Computed values

| Compound | System | Theory | Remark | Result |
|---|---|---|---|---|
| ferroelectric orthorhombic HfO2 | defect pair of interstitial O and interstitial O (O_i–O_i), q = -4, 3-coordinate O site, point group C1 | PBEsol at r2SCAN's lattice | - | mean distance from O to 3 Hf neighbours (for the defect's O with the longer distance to its nearest Hf) 2.061 Å; mean distance from O to 2 Hf neighbours (for the defect's O with the shorter distance to its nearest Hf) 2.046 Å |
| splitting of surface-bound SiH3N(CH3)2 into adsorbed SiH2N(CH3)2 and one hydrogen adatom on the silicon-terminated (10-12) face of TaSi2 precovered with 7.9 bromine atoms per square nanometer | 1.53 nm² of surface per periodic cell | harmonic transition-state theory on rev-vdW-DF2 | this method missed its lab check on clean surfaces' barriers; the layer has a lower arrangement that the search missed; the surface itself rearranges; the layer rearranges into a higher form than its reference, and a lower one may exist; may include a further rebuilding of the surface; may be too fast, as any rise to the separated fragments isn't counted | log10 of the reaction probability per collision from the gas (300 °C, if the layer doesn't block it) -13.0 |
| c-[CH2CHCHCH2CHCHCHCH]* + O* → c-[CH2CHCHCHCHCHCHCH]* + OH* on Rh(100) | - | optB88-vdW//rev-vdW-DF2 | the same calculation in rev-vdW-DF2 missed its lab check | activation barrier from the separately adsorbed reactants 1.12 eV |
| N2H4* + F* → NH2NH* + HF* over Mo(321) at an F precoverage of 10.8 per nm² | 1.11 nm² of surface per periodic cell | harmonic transition-state theory on rev-vdW-DF2 | this method missed its lab check on clean surfaces' barriers; the layer rearranges into a higher form than its reference, and a lower one may exist | log10 of the forward rate constant in s⁻¹ (200 °C, per site at unit coverages) 3.7; log10 of the forward rate constant in s⁻¹ (300 °C, per site at unit coverages) 5.3; log10 of the forward rate constant in s⁻¹ (400 °C, per site at unit coverages) 6.3 |